Simulation summary

r²SCAN run on ZrBr (R-3m), (0001) surface finished: r²SCAN ΔE_ads(H) = -0.35 eV, DFT-r2SCAN OOH adsorption energy = 5.28 eV, difference in adsorption energy (H minus OOH) at the r2SCAN level = -5.63 eV
r²SCAN run on CaZr4Te2Se6 (C2/m), (0 0 1) facet finished: r²SCAN ΔE_ads(H) = 0.10 eV
r²SCAN run on Ti4C3O (R-3m) (remark: −1.11 eV on another face) finished: r²SCAN ΔE_ads(H) = -0.19 eV
r²SCAN run on BaBi2 (P21/m), (10-2) surface finished: r²SCAN ΔE_ads(H) = 0.25 eV
r²SCAN run on Co2FeSi (Fm-3m), (110) surface, slab: large finished: r²SCAN ΔE_ads(H) = -0.76 eV, r²SCAN ΔE_ads(N) = -0.40 eV, difference in adsorption energies (H minus N) at the r²SCAN level = -0.366 eV
r²SCAN run on TiIrBe2 (Fm-3m) (remark: −1.06 eV and −0.94 eV on other faces) finished: r²SCAN ΔE_ads(H) = -0.68 eV
r²SCAN run on Pt6Cu5In (P2/m), (0 0 1) facet finished: r²SCAN ΔE_ads(H) = -0.65 eV, r²SCAN ΔE_ads(S) = -1.78 eV, difference in adsorption energies (H minus S) at the r²SCAN level = 1.13 eV
r²SCAN run on Ni5GeSi (P4/mmm), (1 1 3) facet finished: r²SCAN ΔE_ads(H) = -1.03 eV, r²SCAN ΔE_ads(O) = -0.32 eV, difference in adsorption energies (H minus O) at the r²SCAN level = -0.71 eV
r²SCAN run on Co2GaGe2 (P-3m1) (remark: −0.27 eV on another face) finished: r²SCAN ΔE_ads(H) = 0.002 eV
r²SCAN run on MnV2O4 (Fd-3m), (311) surface finished: r²SCAN ΔE_ads(H) = -0.91 eV, r²SCAN ΔE_ads(N) = -1.34 eV, difference in adsorption energies (H minus N) at the r²SCAN level = 0.43 eV
r²SCAN run on FeB-type HfSi (Pnma), (1 1 0) facet, slab: large finished: r²SCAN ΔE_ads(H) = -0.44 eV
r²SCAN run on CoNiGa2 (Fm-3m), (110) surface, slab: large finished: r²SCAN ΔE_ads(H) = -0.20 eV, DFT-r2SCAN CO adsorption energy = -1.737 eV, difference in adsorption energy (H minus CO) at the r2SCAN level = 1.53 eV